Relaxed structures from a DFT study of Al on Ag's site at the 1/2⟨110⟩ edge dislocation in Ag (Fm-3m)

They can include metastable forms and reference structures, such as a clean host or a free molecule. Learned potentials proposed many of the starting structures, and made any amorphous part.

The defect in the dipole's cell (Ag743Al), relaxed in PBEsol with the first 500 atoms held:
744
Lattice="44.7243 0 0 0.0742 28.0606 2.4825 0 0 9.93" pbc="T T T"
Ag 2.851 1.278 0.74
Ag 17.828 1.309 0.727
Ag 5.831 1.37 0.713
Ag 8.823 1.406 0.7
Ag 11.834 1.407 0.698
Ag 14.84 1.382 0.706
Ag 26.768 0.944 0.816
Ag 29.738 0.881 0.825
Ag 32.713 0.858 0.827
Ag 35.686 0.871 0.828
Ag 38.652 0.923 0.821
Ag 41.619 1.02 0.801
Ag 23.794 1.052 0.793
Ag 44.594 1.149 0.772
Ag 20.813 1.187 0.76
Ag 2.205 8.219 0.763
Ag 18.615 8.267 0.823
Ag 4.942 8.344 0.886
Ag 15.89 8.344 0.969
Ag 7.666 8.354 1.034
Ag 10.408 8.318 1.119
Ag 13.159 8.323 1.093
Ag 7.291 3.689 1.427
Ag 10.323 3.689 1.405
Ag 13.361 3.683 1.412
Ag 16.388 3.652 1.448
Ag 22.384 3.413 1.539
Ag 1.283 3.509 1.516
Ag 19.396 3.549 1.497
Ag 4.277 3.631 1.471
Ag 36.99 10.206 1.524
Ag 39.812 10.262 1.542
Ag 28.304 3.215 1.581
Ag 31.247 3.175 1.585
Ag 34.188 3.17 1.587
Ag 37.128 3.201 1.586
Ag 25.353 3.294 1.567
Ag 40.073 3.27 1.574
Ag 43.03 3.377 1.551
Ag 42.62 10.367 1.566
Ag 0.684 10.513 1.605
Ag 39.712 17.345 1.584
Ag 3.462 10.659 1.667
Ag 6.243 10.733 1.748
Ag 17.342 10.686 1.708
Ag 42.49 17.479 1.653
Ag 0.55 17.631 1.697
Ag 3.353 17.748 1.724
Ag 6.171 17.817 1.743
Ag 14.646 17.824 1.748
Ag 9.02 10.729 1.817
Ag 11.79 10.718 1.832
Ag 14.562 10.723 1.789
Ag 8.997 17.844 1.758
Ag 11.822 17.844 1.761
Ag 8.808 5.973 2.09
Ag 11.844 5.965 2.076
Ag 14.892 5.957 2.115
Ag 17.975 5.896 2.209
Ag 5.738 5.956 2.161
Ag 41.464 5.625 2.344
Ag 23.972 5.651 2.331
Ag 44.409 5.737 2.311
Ag 21.005 5.773 2.288
Ag 2.676 5.865 2.253
Ag 29.819 5.511 2.363
Ag 32.726 5.492 2.366
Ag 35.631 5.503 2.367
Ag 38.542 5.545 2.361
Ag 26.904 5.562 2.354
Ag 38.371 12.588 2.378
Ag 41.173 12.672 2.41
Ag 43.964 12.809 2.443
Ag 7.437 27.154 2.445
Ag 10.408 27.176 2.444
Ag 13.383 27.163 2.445
Ag 2.026 12.96 2.481
Ag 4.818 13.067 2.527
Ag 40.976 19.775 2.482
Ag 40.269 26.726 2.541
Ag 43.249 26.849 2.509
Ag 1.503 26.981 2.479
Ag 19.326 27.015 2.471
Ag 4.472 27.089 2.455
Ag 16.354 27.112 2.452
Ag 7.614 13.105 2.576
Ag 10.404 13.104 2.605
Ag 13.193 13.098 2.594
Ag 15.985 13.076 2.55
Ag 43.745 19.926 2.555
Ag 1.839 20.052 2.575
Ag 4.688 20.14 2.578
Ag 7.549 20.188 2.581
Ag 10.413 20.203 2.584
Ag 13.275 20.193 2.583
Ag 34.289 26.625 2.573
Ag 37.287 26.649 2.564
Ag 1.36 1.215 3.238
Ag 4.34 1.331 3.207
Ag 19.32 1.252 3.226
Ag 7.325 1.394 3.187
Ag 10.328 1.41 3.181
Ag 13.339 1.399 3.183
Ag 16.335 1.353 3.197
Ag 34.17 7.833 3.171
Ag 37.033 7.854 3.174
Ag 39.893 7.911 3.177
Ag 42.737 8.008 3.181
Ag 0.821 8.142 3.21
Ag 39.749 14.986 3.238
Ag 28.253 0.907 3.305
Ag 31.225 0.865 3.309
Ag 34.2 0.86 3.31
Ag 37.169 0.891 3.308
Ag 25.282 0.993 3.289
Ag 40.134 0.966 3.295
Ag 22.304 1.118 3.26
Ag 43.105 1.082 3.269
Ag 19.987 8.192 3.252
Ag 3.578 8.291 3.299
Ag 42.539 15.107 3.282
Ag 0.601 15.26 3.319
Ag 17.251 8.322 3.375
Ag 6.304 8.363 3.445
Ag 3.395 15.386 3.351
Ag 6.198 15.457 3.383
Ag 9.004 15.478 3.409
Ag 11.808 15.476 3.415
Ag 14.612 15.46 3.395
Ag 0.195 22.325 3.434
Ag 3.134 22.431 3.405
Ag 6.052 22.502 3.391
Ag 8.961 22.537 3.387
Ag 11.866 22.54 3.388
Ag 14.774 22.515 3.392
Ag 14.527 8.338 3.522
Ag 41.941 22.197 3.485
Ag 9.034 8.334 3.572
Ag 11.785 8.315 3.603
Ag 38.895 22.092 3.571
Ag 5.781 3.67 3.93
Ag 8.806 3.692 3.894
Ag 11.843 3.686 3.887
Ag 14.876 3.675 3.91
Ag 23.871 3.349 4.037
Ag 41.549 3.32 4.047
Ag 44.516 3.442 4.017
Ag 20.892 3.481 4.002
Ag 2.778 3.575 3.977
Ag 17.894 3.609 3.955
Ag 38.402 10.228 4.015
Ag 41.218 10.309 4.035
Ag 26.83 3.249 4.058
Ag 29.776 3.19 4.066
Ag 32.718 3.168 4.068
Ag 35.658 3.181 4.069
Ag 38.599 3.23 4.064
Ag 44.016 10.436 4.065
Ag 2.073 10.59 4.115
Ag 41.101 17.405 4.104
Ag 4.852 10.708 4.189
Ag 15.952 10.715 4.233
Ag 43.88 17.557 4.16
Ag 1.949 17.695 4.195
Ag 4.76 17.789 4.216
Ag 7.584 17.835 4.234
Ag 10.41 17.846 4.244
Ag 13.234 17.837 4.239
Ag 43.327 24.556 4.23
Ag 1.575 24.684 4.197
Ag 4.529 24.784 4.176
Ag 7.472 24.844 4.168
Ag 16.298 24.805 4.175
Ag 10.412 24.866 4.168
Ag 13.353 24.854 4.169
Ag 7.633 10.738 4.27
Ag 10.406 10.721 4.314
Ag 13.175 10.72 4.3
Ag 37.328 24.352 4.319
Ag 40.337 24.427 4.273
Ag 16.433 5.937 4.64
Ag 7.278 5.972 4.6
Ag 10.327 5.968 4.559
Ag 13.363 5.963 4.571
Ag 19.499 5.839 4.736
Ag 4.199 5.92 4.693
Ag 28.363 5.532 4.842
Ag 31.273 5.498 4.847
Ag 34.178 5.494 4.849
Ag 37.086 5.52 4.848
Ag 25.441 5.602 4.827
Ag 40.001 5.581 4.837
Ag 22.495 5.708 4.795
Ag 42.932 5.678 4.812
Ag 1.173 5.801 4.769
Ag 39.773 12.623 4.877
Ag 42.57 12.736 4.909
Ag 0.633 12.886 4.944
Ag 39.609 19.711 4.902
Ag 2.988 27.04 4.948
Ag 5.954 27.127 4.931
Ag 14.869 27.143 4.93
Ag 17.839 27.069 4.942
Ag 8.922 27.17 4.926
Ag 11.896 27.174 4.927
Ag 3.421 13.022 4.986
Ag 6.216 13.094 5.035
Ag 42.354 19.851 5.01
Ag 38.779 26.68 5.037
Ag 41.759 26.784 5.008
Ag 44.739 26.916 4.976
Ag 20.815 26.952 4.968
Ag 9.01 13.107 5.078
Ag 11.798 13.101 5.087
Ag 14.588 13.092 5.058
Ag 0.425 19.994 5.052
Ag 3.261 20.101 5.06
Ag 6.118 20.168 5.062
Ag 8.981 20.199 5.065
Ag 11.844 20.201 5.067
Ag 14.705 20.178 5.064
Ag 35.791 26.632 5.053
Ag 44.594 1.149 5.736
Ag 20.813 1.187 5.725
Ag 2.851 1.278 5.705
Ag 17.828 1.309 5.692
Ag 5.831 1.37 5.678
Ag 8.823 1.406 5.665
Ag 11.834 1.407 5.663
Ag 14.84 1.382 5.671
Ag 35.602 7.84 5.655
Ag 38.464 7.878 5.658
Ag 41.318 7.954 5.66
Ag 44.147 8.07 5.673
Ag 2.206 8.219 5.728
Ag 41.145 15.039 5.744
Ag 26.768 0.944 5.781
Ag 29.738 0.881 5.79
Ag 32.713 0.858 5.792
Ag 35.686 0.87 5.793
Ag 38.651 0.923 5.786
Ag 41.619 1.02 5.766
Ag 23.794 1.052 5.758
Ag 18.615 8.267 5.788
Ag 43.932 15.184 5.784
Ag 1.997 15.329 5.818
Ag 4.796 15.429 5.849
Ag 4.942 8.344 5.851
Ag 15.89 8.344 5.934
Ag 7.601 15.472 5.88
Ag 10.407 15.479 5.898
Ag 13.21 15.471 5.89
Ag 43.437 22.262 5.939
Ag 1.668 22.382 5.9
Ag 4.594 22.471 5.879
Ag 7.507 22.523 5.871
Ag 10.414 22.542 5.87
Ag 13.32 22.531 5.872
Ag 16.231 22.489 5.879
Ag 7.666 8.354 5.999
Ag 40.428 22.137 6.005
Ag 10.408 8.318 6.084
Ag 13.159 8.323 6.058
Ag 4.277 3.631 6.436
Ag 7.291 3.689 6.392
Ag 10.324 3.689 6.37
Ag 13.361 3.683 6.378
Ag 16.388 3.652 6.413
Ag 28.304 3.215 6.546
Ag 25.353 3.294 6.532
Ag 40.073 3.27 6.54
Ag 22.384 3.413 6.504
Ag 43.03 3.377 6.516
Ag 1.283 3.509 6.481
Ag 19.396 3.549 6.462
Ag 36.99 10.206 6.489
Ag 39.812 10.262 6.507
Ag 42.62 10.367 6.531
Ag 39.712 17.345 6.549
Ag 31.247 3.175 6.55
Ag 34.188 3.17 6.552
Ag 37.128 3.201 6.55
Ag 0.684 10.512 6.57
Ag 3.462 10.659 6.632
Ag 42.49 17.479 6.618
Ag 8.942 24.859 6.65
Ag 6.243 10.733 6.713
Ag 17.343 10.687 6.673
Ag 0.55 17.631 6.662
Ag 3.353 17.748 6.689
Ag 6.171 17.817 6.708
Ag 8.997 17.844 6.723
Ag 11.822 17.844 6.725
Ag 14.646 17.824 6.713
Ag 41.834 24.489 6.733
Ag 0.092 24.622 6.695
Ag 3.054 24.738 6.667
Ag 6.001 24.819 6.653
Ag 14.825 24.834 6.654
Ag 17.773 24.765 6.664
Ag 11.883 24.864 6.651
Ag 9.02 10.73 6.781
Ag 11.79 10.718 6.797
Ag 14.563 10.723 6.754
Ag 38.835 24.379 6.779
Ag 11.843 5.965 7.041
Ag 5.738 5.956 7.126
Ag 8.807 5.973 7.055
Ag 14.893 5.957 7.08
Ag 2.676 5.865 7.218
Ag 17.974 5.896 7.174
Ag 29.819 5.511 7.328
Ag 32.726 5.492 7.331
Ag 35.631 5.503 7.332
Ag 38.542 5.546 7.326
Ag 26.904 5.562 7.319
Ag 41.464 5.625 7.309
Ag 23.972 5.651 7.296
Ag 44.409 5.737 7.276
Ag 21.005 5.773 7.252
Ag 38.371 12.589 7.343
Ag 41.173 12.673 7.375
Ag 43.964 12.809 7.408
Ag 2.026 12.96 7.446
Ag 40.976 19.775 7.447
Ag 1.503 26.981 7.444
Ag 19.326 27.015 7.436
Ag 4.472 27.089 7.42
Ag 16.354 27.112 7.416
Ag 7.437 27.154 7.41
Ag 10.408 27.176 7.409
Ag 13.383 27.163 7.411
Ag 4.818 13.067 7.492
Ag 7.614 13.105 7.541
Ag 15.985 13.076 7.515
Ag 43.745 19.926 7.52
Ag 1.839 20.052 7.54
Ag 4.688 20.14 7.543
Ag 7.549 20.188 7.546
Ag 10.413 20.203 7.549
Ag 13.275 20.193 7.548
Ag 34.289 26.625 7.538
Ag 37.287 26.649 7.529
Ag 40.269 26.726 7.506
Ag 43.249 26.849 7.474
Ag 10.404 13.104 7.57
Ag 13.192 13.098 7.559
Ag 10.327 1.41 8.146
Ag 13.339 1.398 8.148
Ag 34.17 7.833 8.136
Ag 37.033 7.854 8.139
Ag 39.893 7.911 8.141
Ag 42.737 8.008 8.146
Ag 22.304 1.118 8.225
Ag 43.105 1.082 8.234
Ag 1.36 1.215 8.203
Ag 4.34 1.331 8.172
Ag 19.32 1.252 8.191
Ag 7.325 1.394 8.152
Ag 16.335 1.353 8.162
Ag 0.821 8.142 8.175
Ag 19.987 8.192 8.217
Ag 39.749 14.986 8.203
Ag 42.539 15.107 8.247
Ag 28.253 0.907 8.27
Ag 31.225 0.865 8.274
Ag 34.2 0.86 8.275
Ag 37.169 0.891 8.273
Ag 25.282 0.993 8.254
Ag 40.134 0.966 8.26
Ag 3.578 8.291 8.264
Ag 17.251 8.322 8.34
Ag 0.601 15.26 8.284
Ag 3.395 15.386 8.316
Ag 6.198 15.457 8.348
Ag 6.304 8.363 8.41
Ag 9.004 15.478 8.374
Ag 11.808 15.476 8.38
Ag 14.612 15.46 8.36
Ag 41.941 22.198 8.45
Ag 0.196 22.325 8.399
Ag 3.134 22.43 8.37
Ag 6.052 22.502 8.356
Ag 8.961 22.537 8.352
Ag 11.866 22.54 8.353
Ag 14.774 22.515 8.357
Ag 9.034 8.333 8.537
Ag 14.527 8.338 8.487
Ag 38.895 22.092 8.536
Ag 11.785 8.315 8.568
Ag 2.778 3.575 8.942
Ag 17.894 3.609 8.92
Ag 5.782 3.67 8.895
Ag 8.805 3.692 8.86
Ag 11.843 3.686 8.852
Ag 14.877 3.675 8.874
Ag 26.83 3.249 9.023
Ag 29.776 3.19 9.031
Ag 32.718 3.168 9.033
Ag 35.658 3.181 9.034
Ag 38.599 3.23 9.029
Ag 23.871 3.349 9.002
Ag 41.55 3.319 9.012
Ag 44.516 3.442 8.982
Ag 20.893 3.481 8.967
Ag 38.402 10.228 8.98
Ag 41.218 10.309 9
Ag 44.016 10.436 9.03
Ag 2.073 10.59 9.08
Ag 41.101 17.405 9.068
Ag 43.88 17.557 9.124
Ag 4.529 24.783 9.141
Ag 7.472 24.844 9.133
Ag 16.298 24.805 9.14
Ag 10.413 24.866 9.133
Ag 13.353 24.854 9.134
Ag 4.852 10.708 9.154
Ag 7.633 10.737 9.235
Ag 15.952 10.715 9.198
Ag 1.949 17.695 9.159
Ag 4.761 17.789 9.18
Ag 7.584 17.835 9.198
Ag 10.41 17.847 9.208
Ag 13.234 17.837 9.203
Ag 40.337 24.427 9.238
Ag 43.327 24.556 9.195
Ag 1.575 24.684 9.162
Ag 10.405 10.721 9.279
Ag 13.175 10.721 9.265
Ag 37.328 24.352 9.284
Ag 10.328 5.968 9.524
Ag 13.363 5.963 9.535
Ag 16.434 5.937 9.606
Ag 7.278 5.973 9.566
Ag 1.173 5.801 9.734
Ag 19.5 5.839 9.701
Ag 4.199 5.92 9.658
Ag 28.363 5.532 9.807
Ag 31.273 5.498 9.812
Ag 34.178 5.494 9.814
Ag 37.086 5.52 9.813
Ag 25.441 5.602 9.792
Ag 40.001 5.581 9.802
Ag 22.495 5.708 9.76
Ag 42.932 5.678 9.777
Ag 39.773 12.623 9.842
Ag 42.57 12.736 9.874
Ag 0.633 12.886 9.909
Ag 39.609 19.711 9.866
Ag 44.739 26.916 9.94
Ag 2.988 27.04 9.912
Ag 20.815 26.952 9.932
Ag 5.954 27.127 9.895
Ag 14.869 27.143 9.894
Ag 17.839 27.069 9.906
Ag 8.921 27.17 9.89
Ag 11.896 27.174 9.892
Ag 3.421 13.022 9.951
Ag 6.216 13.094 10
Ag 9.01 13.106 10.043
Ag 14.588 13.092 10.023
Ag 42.354 19.851 9.974
Ag 0.425 19.994 10.016
Ag 3.261 20.101 10.024
Ag 6.118 20.168 10.026
Ag 8.981 20.199 10.029
Ag 11.844 20.201 10.031
Ag 14.705 20.178 10.028
Ag 35.791 26.632 10.017
Ag 38.779 26.68 10.001
Ag 41.759 26.784 9.972
Ag 11.798 13.101 10.052
Ag 35.602 7.84 10.62
Ag 38.464 7.878 10.623
Ag 41.318 7.954 10.625
Ag 44.147 8.07 10.638
Ag 41.145 15.039 10.708
Ag 43.932 15.184 10.748
Ag 1.997 15.329 10.782
Ag 4.796 15.429 10.813
Ag 7.601 15.472 10.844
Ag 4.595 22.471 10.843
Ag 7.507 22.523 10.835
Ag 10.414 22.542 10.834
Ag 13.32 22.531 10.836
Ag 16.231 22.489 10.843
Ag 10.406 15.479 10.862
Ag 13.21 15.471 10.854
Ag 43.437 22.262 10.903
Ag 1.668 22.382 10.864
Ag 40.428 22.137 10.969
Ag 3.054 24.739 11.631
Ag 6.002 24.819 11.617
Ag 14.825 24.834 11.618
Ag 17.773 24.765 11.628
Ag 8.943 24.859 11.614
Ag 11.883 24.864 11.615
Ag 38.835 24.379 11.743
Ag 41.834 24.489 11.697
Ag 0.092 24.622 11.659
Ag 21.371 8.113 0.734
Ag 28.516 10.224 1.527
Ag 31.338 10.194 1.512
Ag 34.164 10.189 1.511
Ag 25.703 10.291 1.551
Ag 22.904 10.406 1.585
Ag 20.121 10.562 1.635
Ag 25.839 17.37 1.574
Ag 23.061 17.514 1.651
Ag 20.273 17.664 1.696
Ag 17.466 17.769 1.725
Ag 32.772 19.72 2.148
Ag 30.022 19.702 2.202
Ag 35.519 19.69 2.206
Ag 32.759 12.557 2.336
Ag 35.565 12.559 2.348
Ag 27.296 19.705 2.347
Ag 38.247 19.675 2.345
Ag 27.154 12.616 2.382
Ag 29.956 12.569 2.352
Ag 24.357 12.704 2.423
Ag 21.568 12.854 2.457
Ag 18.779 12.996 2.499
Ag 24.569 19.8 2.481
Ag 25.291 26.753 2.536
Ag 22.308 26.882 2.501
Ag 21.8 19.959 2.552
Ag 18.984 20.079 2.573
Ag 16.135 20.155 2.579
Ag 31.276 26.63 2.572
Ag 28.276 26.665 2.562
Ag 34.16 14.93 3.149
Ag 31.307 7.837 3.17
Ag 25.596 7.935 3.179
Ag 28.447 7.869 3.173
Ag 22.769 8.043 3.196
Ag 31.373 14.936 3.153
Ag 36.953 14.932 3.187
Ag 25.787 15.015 3.241
Ag 28.581 14.955 3.185
Ag 22.999 15.147 3.29
Ag 20.211 15.298 3.323
Ag 17.415 15.407 3.36
Ag 20.632 22.358 3.432
Ag 17.693 22.455 3.404
Ag 23.614 22.228 3.481
Ag 26.66 22.118 3.573
Ag 29.735 22.07 3.656
Ag 32.777 22.068 3.678
Ag 35.818 22.06 3.654
Ag 29.994 17.313 3.941
Ag 32.767 17.316 3.919
Ag 35.54 17.3 3.949
Ag 29.927 10.204 4.001
Ag 32.751 10.189 3.992
Ag 35.578 10.194 3.999
Ag 27.108 10.251 4.021
Ag 27.222 17.332 4.025
Ag 38.32 17.309 4.025
Ag 24.301 10.34 4.051
Ag 21.511 10.483 4.09
Ag 24.449 17.436 4.111
Ag 18.733 10.634 4.151
Ag 21.667 17.593 4.16
Ag 18.871 17.723 4.195
Ag 16.057 17.802 4.22
Ag 22.228 24.589 4.224
Ag 19.253 24.715 4.192
Ag 31.26 24.349 4.346
Ag 34.299 24.343 4.347
Ag 28.231 24.368 4.319
Ag 25.22 24.456 4.27
Ag 31.395 19.716 4.643
Ag 34.147 19.709 4.647
Ag 28.556 12.586 4.848
Ag 31.358 12.562 4.823
Ag 34.162 12.555 4.821
Ag 36.968 12.568 4.845
Ag 28.658 19.686 4.75
Ag 36.885 19.672 4.752
Ag 25.754 12.651 4.886
Ag 22.962 12.777 4.922
Ag 25.937 19.736 4.904
Ag 20.175 12.93 4.96
Ag 17.383 13.046 5.006
Ag 23.192 19.883 5.006
Ag 20.398 20.025 5.05
Ag 26.783 26.702 5.034
Ag 23.799 26.816 5.002
Ag 17.562 20.123 5.059
Ag 29.773 26.642 5.051
Ag 32.782 26.625 5.056
Ag 29.977 14.941 5.648
Ag 32.767 14.932 5.627
Ag 35.556 14.927 5.647
Ag 29.876 7.85 5.654
Ag 32.738 7.833 5.653
Ag 27.019 7.896 5.658
Ag 24.178 7.983 5.668
Ag 21.372 8.114 5.699
Ag 27.185 14.966 5.692
Ag 38.351 14.95 5.695
Ag 24.395 15.075 5.751
Ag 21.606 15.224 5.789
Ag 18.815 15.36 5.824
Ag 16.014 15.44 5.86
Ag 22.117 22.295 5.936
Ag 19.159 22.411 5.898
Ag 25.128 22.169 6.004
Ag 28.201 22.077 6.106
Ag 37.354 22.066 6.1
Ag 31.264 22.073 6.155
Ag 34.294 22.063 6.156
Ag 31.379 17.316 6.409
Ag 34.152 17.309 6.409
Ag 28.516 10.226 6.493
Ag 31.338 10.196 6.477
Ag 34.164 10.189 6.476
Ag 25.704 10.293 6.519
Ag 28.605 17.312 6.477
Ag 36.929 17.296 6.466
Ag 22.905 10.409 6.551
Ag 20.122 10.563 6.6
Ag 25.848 17.371 6.577
Ag 23.061 17.514 6.62
Ag 20.273 17.664 6.662
Ag 17.466 17.769 6.691
Ag 23.722 24.52 6.729
Ag 20.738 24.656 6.689
Ag 32.78 24.347 6.834
Ag 35.816 24.341 6.819
Ag 26.725 24.4 6.778
Ag 29.742 24.351 6.819
Ag 32.772 19.718 7.114
Ag 30.027 19.712 7.162
Ag 35.52 19.69 7.171
Ag 29.954 12.576 7.317
Ag 32.759 12.559 7.301
Ag 35.564 12.558 7.313
Ag 27.297 19.681 7.317
Ag 38.246 19.675 7.31
Ag 27.154 12.619 7.353
Ag 24.36 12.715 7.388
Ag 21.568 12.854 7.422
Ag 24.565 19.815 7.441
Ag 18.78 12.997 7.464
Ag 21.801 19.959 7.518
Ag 18.983 20.08 7.539
Ag 16.135 20.155 7.544
Ag 31.275 26.63 7.537
Ag 28.277 26.666 7.527
Ag 25.292 26.753 7.501
Ag 22.307 26.883 7.467
Ag 31.307 7.838 8.135
Ag 25.596 7.934 8.144
Ag 28.447 7.868 8.138
Ag 31.368 14.939 8.115
Ag 34.158 14.93 8.115
Ag 22.769 8.044 8.161
Ag 36.952 14.933 8.151
Ag 25.798 15.038 8.215
Ag 28.572 14.972 8.161
Ag 23.002 15.147 8.252
Ag 20.214 15.299 8.29
Ag 17.416 15.407 8.324
Ag 23.612 22.232 8.45
Ag 20.632 22.357 8.397
Ag 17.693 22.455 8.369
Ag 26.66 22.108 8.536
Ag 29.734 22.067 8.623
Ag 32.777 22.067 8.645
Ag 35.819 22.06 8.618
Ag 29.963 17.313 8.914
Ag 32.757 17.316 8.883
Ag 35.536 17.299 8.913
Ag 27.108 10.249 8.987
Ag 29.926 10.206 8.966
Ag 32.751 10.189 8.957
Ag 35.577 10.194 8.964
Ag 24.302 10.344 9.015
Al 27.226 17.331 8.99
Ag 38.319 17.309 8.989
Ag 21.511 10.482 9.055
Ag 18.733 10.635 9.116
Ag 24.485 17.431 9.066
Ag 21.68 17.592 9.124
Ag 18.876 17.723 9.159
Ag 16.059 17.801 9.185
Ag 25.223 24.453 9.235
Ag 22.226 24.59 9.19
Ag 19.253 24.715 9.157
Ag 31.259 24.347 9.311
Ag 34.299 24.342 9.312
Ag 28.23 24.369 9.282
Ag 31.392 19.714 9.61
Ag 34.146 19.708 9.61
Ag 28.652 19.669 9.711
Ag 36.884 19.672 9.717
Ag 28.554 12.59 9.813
Ag 31.358 12.561 9.787
Ag 34.162 12.556 9.786
Ag 36.968 12.568 9.809
Ag 25.756 12.658 9.85
Ag 22.961 12.774 9.886
Ag 20.174 12.93 9.924
Ag 25.943 19.712 9.858
Ag 17.383 13.045 9.971
Ag 23.198 19.882 9.973
Ag 20.401 20.024 10.013
Ag 17.563 20.122 10.024
Ag 29.774 26.643 10.017
Ag 32.782 26.624 10.02
Ag 26.783 26.702 9.999
Ag 23.8 26.815 9.967
Ag 29.876 7.849 10.619
Ag 32.738 7.833 10.617
Ag 27.019 7.895 10.623
Ag 24.178 7.983 10.632
Ag 29.984 14.932 10.619
Ag 32.767 14.934 10.592
Ag 35.556 14.928 10.612
Ag 27.184 14.991 10.654
Ag 38.351 14.95 10.659
Ag 24.385 15.065 10.72
Ag 21.605 15.225 10.754
Ag 16.014 15.44 10.825
Ag 18.814 15.36 10.789
Ag 22.116 22.294 10.901
Ag 19.159 22.41 10.863
Ag 25.132 22.155 10.966
Ag 28.203 22.079 11.061
Ag 31.26 22.069 11.121
Ag 34.295 22.063 11.12
Ag 37.353 22.066 11.065
Ag 28.596 17.319 11.401
Ag 31.38 17.317 11.371
Ag 34.152 17.31 11.373
Ag 36.929 17.296 11.43
Ag 26.724 24.398 11.741
Ag 23.724 24.516 11.692
Ag 20.738 24.655 11.654
Ag 32.779 24.346 11.798
Ag 35.816 24.341 11.784
Ag 29.742 24.351 11.783
